NaGaO2 (Pna21) by HSE06@PBE => computed E_g (direct) 4.629 eV